Computed values

tetragonal AlAsS4 (space group I-4) / r²SCAN+rVV10 / mean Bader charge (Al): 2.33 e / mean Bader charge (As): 1.19 e / mean Bader charge (S): -0.88 e
trigonal CaAu2ZnGa2 (space group P-3m1) / DFT-r2SCAN / mean Bader charge (Ca): 1.45 e / mean Bader charge (Au): -1.17 e / mean Bader charge (Zn): 0.45 e / mean Bader charge (Ga): 0.22 e
tetragonal Y5Al2Ge (space group I4/mcm) / DFT-r2SCAN / mean Bader charge (Y): 1.32 e / mean Bader charge (Al): -2.03 e / mean Bader charge (Ge): -2.38 e
trigonal KMnVCl6 (space group P312) / r²SCAN+U+rVV10 / mean Bader charge (K): 0.88 e / mean Bader charge (Mn): 1.46 e / mean Bader charge (V): 1.80 e / mean Bader charge (Cl): -0.69 e
FeSO3 (space group R-3) / r²SCAN+U / mean Bader charge (Fe): 1.54 e / mean Bader charge (S): 2.61 e / mean Bader charge (O): -1.39 e
hexagonal Sr3SbBO3 (space group P6_3/mmc) / DFT-r2SCAN / mean Bader charge (Sr): 1.52 e / mean Bader charge (Sb): -2.07 e / mean Bader charge (B): 2.40 e / mean Bader charge (O): -1.63 e
hexagonal AcPdSb (space group P6_3/mmc) / r²SCAN+rVV10 / mean Bader charge (Ac): 1.77 e / mean Bader charge (Pd): -0.87 e / mean Bader charge (Sb): -0.90 e
tetragonal La2Au4SnGe3 (space group P-4m2) / DFT-r2SCAN / mean Bader charge (La): 1.65 e / mean Bader charge (Au): -0.93 e / mean Bader charge (Sn): 0.37 e / mean Bader charge (Ge): 0.01 e
hexagonal Fe5Si3 (space group P6_3/mcm) / DFT-r2SCAN / mean Bader charge (Fe): 0.06 e / mean Bader charge (Si): -0.10 e
trigonal BiSnSbO6 (space group P312) / DFT-r2SCAN / mean Bader charge (Bi): 2.11 e / mean Bader charge (Sn): 2.56 e / mean Bader charge (Sb): 3.04 e / mean Bader charge (O): -1.29 e
rhombohedral CaSc3Pd8 (space group R3m) / DFT-r2SCAN / mean Bader charge (Ca): 1.35 e / mean Bader charge (Sc): 1.60 e / mean Bader charge (Pd): -0.77 e
Zr5CoRu4 (space group P4/mmm) / DFT-r2SCAN / mean Bader charge (Zr): 1.51 e / mean Bader charge (Co): -1.23 e / mean Bader charge (Ru): -1.58 e